DFT results

r2SCAN+U run on Gd3FeO6 in Cmc21 finished: root-mean-square displacement of Gd along one axis at 0 K = 0.031 Å, root-mean-square displacement of Fe along one axis at 0 K = 0.039 Å, root-mean-square displacement of O along one axis at 0 K = 0.056 Å